Calculations on CoCl2 adsorbed on the Co/Si termination of CoSi(100) with rev-vdW-DF2 (remark: this method missed its lab check) yield an E_ad (negative = bound) of -3.98 eV and a formation energy relative to Co(s), HCl(g) and H2(g) of -2.48 eV.